Compound, Space group, Functional, avg. Im ε_inter for λ from 800 to 2500 nm
Mo2RuAl, "Immm, no. 71", r2SCAN, 22
LiZrPd, "P4/nmm, no. 129", r2SCAN, 36